the gas-phase ion-pair formation e⁻ + Hf(NMe2)3(O2CH) → Hf(NMe2)3⁺ + O2CH⁻ + e⁻ was studied in B2GP-PLYP-D3(BJ)//ωB97X-D3(BJ) (remark: not checked against measurements), where its thermochemical threshold energy at 0 K equals 7.72 eV. Mo₃Al [Pm3̄n, cubic] (Cr3Si-type structure, in tension along [110], other stresses relaxed) was studied in r2SCAN, where its true tensile stress (at 1% tensile strain) equals 3.02 GPa, its true tensile stress (at 2.5% tensile strain) equals 7.25 GPa, its true tensile stress (at 5% tensile strain) equals 13.5 GPa, its true tensile stress (at 7.5% tensile strain) equals 18.8 GPa, its true tensile stress (at 10% tensile strain) equals 23.1 GPa and its true tensile stress (at 12.5% tensile strain) equals 26.4 GPa. A substitutional Sb impurity at the La site (Sb_La) in hexagonal La₂O₃ (net spin 1 μB at charge -1 and 0 μB at charge -2, in a metastable form at charge -1) was studied in r2SCAN (remark: one charge is never the lowest (negative U); one vibration describes it poorly; such barriers missed their lab check, and real ones can be far lower), where its classical capture barrier from the configuration-coordinate curves (electron capture at charge -1) equals 0.02 eV and its Marcus capture barrier (electron capture at charge -1) equals 0.02 eV. Within r2SCAN+rVV10, the reaction O-H* + ZnEt2 → O-ZnEt* + C2H6 (first ligand exchange) on 4H-SiC(0001) with one OH group on each top-layer Si (0.98 nm² cell) (remark: on the hexagonally stacked one of this polytype's two terraces) is found to have a H-C distance at the transition state (a bond that the reaction forms) of 1.41 Å, a Zn-O distance at the transition state (a bond that the reaction forms) of 2.86 Å, a O-H distance at the transition state (a bond that the reaction breaks) of 1.23 Å, a Zn-C distance at the transition state (a bond that the reaction breaks) of 2.12 Å and a lower bound on the transition state's imaginary frequency of 1002 cm-1. An N atom (in C8H24N4Ta; bonded to 2 C and Ta; N-C 1.45 Å, N-Ta 2.00 Å; one of 2 alike) of reacted Ta(NMe2)5 (split into C8H24FN4Ta (with F from the slab, with no bond to the surface) and C2H6N (on Si)) on Si(100)-(2×1) with two F atoms per dimer, one at each end (coverage 0.85 per nm²) was studied in PBEsol ΔSCF on r2SCAN+rVV10 geometries (remark: its lab check passed, but had no case like this; other products may be lower), where its core-level N 1s binding energy (from the vacuum level of the adsorbate-free surface, calibrated to one measured line) equals 403.81 eV. Within HSE06 on r2SCAN geometries, an O atom (bonded to 2 In and 1 Ga at 1.86 to 2.12 Å) in amorphous In-Ga oxide (In:Ga = 1:1) (defect-free, quenched sample 8) (remark: such values missed their lab check; a learned potential made the glass) is found to have a quadrupole coupling C_Q of ¹⁷O of 3.85 MHz. The etch step (*N)2(*NH)SiF + HCl(g) → (*N)2SiClF···*NH2 (HCl adding across the Si-N back bond (to *NH)) on amorphous Si3N4 with 4.3 NH2 and 4.3 NH per nm² (at the Si that starts bonded to F at 1.61, N at 1.70, N at 1.78 and N at 1.82 Å, 1.16 nm² cell) was studied in r2SCAN+rVV10 (remark: not checked against measurements; its edge-sharing tetrahedra may be unusually reactive; one patch of a glass that a learned potential made; one site of one small amorphous model; other bonds change too; the surface is metastable, as it has a lower form), where its reaction energy (from the separated reactants to the product) equals -2.36 eV. Within HSE06 on r2SCAN+rVV10 geometries, zinc- and tin-codoped wurtzite GaN, with 4.17% and 4.17% of cation sites occupied, respectively (stress-free, one quasi-random Ga44Zn2Sn2N48 cell, lowest unconstrained path found for polarization reversal in 48 formula units) (remark: not checked against measurements) is found to have a switching barrier of 105.2 meV per formula unit.